DFT results

optB88-vdW//r²SCAN+rVV10 run on HfO2(-111) (monoclinic, chlorinated, terminal Cl 2.3/nm², bridging Cl 6.9/nm²), tricarbonyl(trimethylenemethane)ruthenium adsorbed, 1.31 nm² cell (remark: not checked against measurements; includes the strain of a crowded layer) finished: molecular adsorption energy (negative if bound) = -0.62 eV